formula	symmetry	case	method	result
CaLi₂O₂	P3̄m1	-	r2SCAN	mean lattice thermal conductivity at 300 K 10.38 W/(m K); lattice thermal conductivity across the c axis at 300 K 10.94 W/(m K); lattice thermal conductivity along the c axis at 300 K 9.264 W/(m K); mean lattice thermal conductivity at 300 K with a single isotope of each element 10.52 W/(m K)
ZnMg₃O₄	Pmmm	-1.2% biaxial strain in the (001) plane	r2SCAN	mean lattice thermal conductivity at 300 K 24.05 W/(m K); mean lattice thermal conductivity at 300 K with a single isotope of each element 25.08 W/(m K)